Simulation summary

Ca2Pt3Ga4Si [P-4m2] / r2SCAN / ω_p: 5.06 eV / r.m.s. Fermi speed: 7.01 ×10⁵ m/s / bulk resistivity × electron mean free path: 13.8 ×10⁻¹⁶ Ω m² / min. plasma freq.: 3.02 eV / max. plasma freq.: 5.82 eV / best-axis ρλ: 10.4 ×10⁻¹⁶ Ω m²
Zr4Rh2N [Fd-3m] / r2SCAN / ω_p: 1.95 eV / r.m.s. Fermi speed: 1.55 ×10⁵ m/s / bulk resistivity × electron mean free path: 22.4 ×10⁻¹⁶ Ω m²